First-principles data

optB88-vdW//r2SCAN+rVV10 gives the reaction N-H* + HfCl4 → N-HfCl3* + HCl on β-Si3N4(0001) with surface group densities of 6.0 nm⁻² (OH) and 6.0 nm⁻² (NH) (1.50 nm² surface unit cell) (remark: r2SCAN+rVV10 missed its lab check on barriers; a higher saddle may lie on the way; a lower path may exist; other bonds change too; the slab has a lower form) a transition-state energy (relative to the separated reactants) of 1.11 eV.

rev-vdW-DF2//r2SCAN+rVV10 gives the reaction O-H* + Mo(NtBu)2(NMe2)2 → O-Mo(NtBu)(NHtBu)(NMe2)2* (Mo(NtBu)2(NMe2)2 = bis(tert-butylimido)bis(dimethylamido)molybdenum) on a-SiO2 (4.1 OH/nm²) (1.45 nm² surface unit cell) (remark: r2SCAN+rVV10 missed its lab check on barriers; a lower path may exist; one patch of a glass that a learned potential made; the reference surface relaxed to a lower form; the slab has a lower form) a transition-state energy (relative to the separated reactants) of -1.15 eV.

r2SCAN on r2SCAN+rVV10 geometries predicts that the reaction Ge-S + H2O → Ge-OH + H-S of one molecule with one Ge-S bond in glassy GeS2 (mean from a sample of 3 typical bonds) (remark: barely checked against measurements; a learned potential made the glass; probably about 0.2 eV too low, to judge by coupled cluster on molecules; a higher saddle may lie on the way; at some sites a higher saddle may lie on the way) has a transition-state energy (relative to the free gas and the empty glass) of 0.94 eV.

r2SCAN+rVV10 gives the reaction Si-Si + HF → Si-F + H-Si of one molecule with one Si-Si bond in silicon-rich amorphous SiN:H containing 13 at.% hydrogen (modeled as Si52N56H16) (minimum from a search over such bonds) (remark: barely checked against measurements; the glass is a bond-switching model; probably about 0.2 eV too low, to judge by coupled cluster on molecules) a transition-state energy (relative to the free gas and the empty glass) of 0.22 eV.

r2SCAN+rVV10 predicts that the reaction As-As + H2O → As-OH + H-As of one molecule with one As-As bond in glassy As2Se3 (at one 2.48 Å bond picked as typical, with the attacked As bonded to 2 Se and 1 As, and the leaving As to 2 Se and 1 As at angles of 87° and 88° to the bond) (remark: barely checked against measurements; a learned potential made the glass; other bonds change too; probably about 0.2 eV too low, to judge by coupled cluster on molecules) has a transition-state energy (relative to the free gas and the empty glass) of 1.73 eV and an activation barrier (from the molecule's lowest state beside the bond) of 2.20 eV.

rev-vdW-DF2 on r2SCAN+rVV10 geometries gives the reaction Si-F + H2O → Si-OH + HF of one molecule with one Si-F bond in FSG (SiOF) with 7 at.% F (modeled as Si36F8O68) (mean from a sample of 3 typical bonds) (remark: barely checked against measurements; the glass is a bond-switching model; probably about 0.2 eV too low, to judge by coupled cluster on molecules) a transition-state energy (relative to the free gas and the empty glass) of 0.87 eV and an activation barrier (from the molecule's lowest state beside the bond) of 1.09 eV.

optB88-vdW//r2SCAN+rVV10 predicts that the reaction Mo(CO)6 → Mo(CO)5* + CO* at a full inhibitor layer of bis(dimethylamino)dimethylsilane (bound by SiMe2(NMe2)2 → SiC4H12N* + C2H6N*; 1.3 per nm²), less one molecule per cell, on W(110) (clean surface) (1.48 nm² surface unit cell) (remark: not checked against measurements; an unconfirmed saddle) has a transition-state energy (relative to the separated reactants) of -4.26 eV, an activation barrier (from the adsorbed state) of 0.05 eV and a shift of the transition-state energy by the inhibitor (inhibited less uninhibited surface, each at its best site) of 0.24 eV.

rev-vdW-DF2 on r2SCAN+rVV10 geometries predicts that the reaction Al-O + H2 → Al-H + H-O of one molecule with one Al-O bond in glassy Al2O3 (mean from a sample of 3 typical bonds) (remark: barely checked against measurements; a learned potential made the glass; probably about 0.2 eV too low, to judge by coupled cluster on molecules; the search is unsure in glasses with a metal; many such bonds gave no path; at some sites the attacked bond doesn't fully break; at some sites a higher saddle may lie on the way) has a transition-state energy (relative to the free gas and the empty glass) of 2.75 eV.

r2SCAN+rVV10 predicts that the reaction Ru(EtCp)2 → Ru(EtCp)* + EtCp* (Ru(EtCp)2 = bis(ethylcyclopentadienyl)ruthenium) at a full inhibitor layer of trichloro(propyl)silane (bound by Si(nPr)Cl3 → SiC3H7Cl2* + Cl*; 2.0 per nm²) on Cu(111) (clean surface) (1.48 nm² surface unit cell) (remark: not checked against measurements; a surface atom is drawn up, over an unknown barrier; from a constrained structure, not a true saddle; the inhibitors move aside, over an unknown barrier) has a transition-state energy (relative to the separated reactants) of 2.02 eV, an activation barrier (from the adsorbed state) of 2.87 eV and a shift of the transition-state energy by the inhibitor (inhibited less uninhibited surface, each at its best site) of 2.15 eV.

r2SCAN+rVV10 gives the reaction Mo(C6H6)2 → C12H11Mo* + H* (by C-H scission) on bare Pt(111) (1.07 nm² cell) (remark: this method missed its lab check on barriers; crowded by its periodic images; its electronic state is in doubt) a transition-state energy (relative to the separated reactants) of -2.31 eV.

ωB97M-V//r2SCAN+rVV10 predicts that the reaction NH3(g) → NH2* + H* (dissociative adsorption) at two neighbouring top atoms (bare Si and bare Si) on otherwise H-covered 4H-SiC(0001) (0.98 nm² cell) (remark: r2SCAN+rVV10 missed its lab check on barriers; a spin crossing wasn't calculated; its electronic state is in doubt) has a transition-state energy (relative to the separated reactants) of -1.95 eV.

r2SCAN+rVV10 predicts that the reaction Si-C + HBr → Si-Br + H-C of one molecule with one Si-C bond in hydrogenated amorphous silicon carbonitride (SiCN:H) with 39% H (modelled as Si36N22C28H54) (lowest found in a search over such bonds) (remark: barely checked against measurements; the glass is a bond-switching model; probably about 0.2 eV too low, to judge by coupled cluster on molecules; the molecule may have easier ways to react) has a transition-state energy (relative to the free gas and the empty glass) of -0.20 eV.